Calculated properties

r2SCAN on HSE06 geometries gives Cr on Ga's site in InGaZnO4 (P2/m) (Ga and Zn ordered in rows, charge +2, spin 1/2, about Cs symmetry, nucleus: Cr with 5 O at 1.63 to 2.15 Å, part of the defect and with the most spin) (remark: transition-metal guests' couplings missed their lab check; the orbital term is left out, and may be large; in a test radical the isotropic part was over 25% off the all-electron value) an axial ⁵³Cr hyperfine coupling b (A∥ = a + 2b) of 24.5 MHz.
r2SCAN on HSE06 geometries gives Ga-site Cr in wurtzite GaN (charge +1, spin 1, about C3v symmetry, nucleus: Cr with 4 N at 1.87 to 1.88 Å, part of the defect and with the most spin) (remark: transition-metal guests' couplings missed their lab check; the orbital term is left out, and may be large; in a test radical the isotropic part was over 25% off the all-electron value) an axial ⁵³Cr hyperfine coupling b (A∥ = a + 2b) of -1.01 MHz.